* Hf5CN4 in R-3m, #166: MACE-MPA-0 (machine-learned potential) energy of formation -1.68 eV/atom